DFT results

Ru(dmpd)2 adsorbed on Ru(0001) precovered with 7.5 NH per nm², 1.59 nm² cell, dmpd: 2,4-dimethylpentadienyl; rev-vdW-DF2 (remark: this method missed its lab check on clean surfaces; it binds differently on the clean surface); change in E$_{ads}$ with respect to the pristine surface (positive = less strongly bound) 0.85 eV
SiCl adsorbed on Mo(110) with an Si precoverage of 16.9 nm⁻², A = 1.12 nm²; rev-vdW-DF2 (remark: this method missed its lab check on clean surfaces; the surface itself rearranges; an adsorbed state may be short-lived); change in E$_{ads}$ with respect to the pristine surface (positive = less strongly bound) 1.32 eV